{"formula": "α-cristobalite SiO2(101) at 4.9 NH2/nm²", "case": "etch step (*O)3SiF + HCl(g) → (*O)2SiClF + *OH (HCl breaking the Si-O back bond), 1.63 nm² cell", "xc": "rev-vdW-DF2//r2SCAN+rVV10", "remark": "not checked against measurements; a proton is already shared or passed in the adsorbed state; the surface is metastable, as it has a lower form", "ΔE_ads prior to reaction (< 0 when bound) [eV]": -0.64}
{"formula": "clean Si(111) (2×2) surface with adatoms and rest atoms", "case": "etch step COF2(g) → COF (on 1 Si) + F (on 1 Si) (COF2 breaking its C-F bond), 1.54 nm² cell", "xc": "RPBE//r2SCAN+rVV10", "remark": "not checked against measurements", "ΔE_ads before reaction (negative if bound) [eV]": 0.05, "energy of reaction, separated reactants to product [eV]": -2.78}
{"formula": "(111) surface of germanium with one F atop every top-layer Ge atom", "case": "etch step (*Ge)3GeF + NH3(g) → (*Ge)3Ge(NH2) + HF(g) (NH3 replacing F), 1.25 nm² cell", "xc": "rev-vdW-DF2//r2SCAN+rVV10", "remark": "not checked against measurements", "ΔE_ads before reaction (negative if bound) [eV]": -0.83, "ΔE_rxn (separated reactants → separated products) [eV]": 0.18, "energy of the adsorbed products relative to the separated reactants, before desorption [eV]": -0.29, "E_des(product) [eV]": 0.47}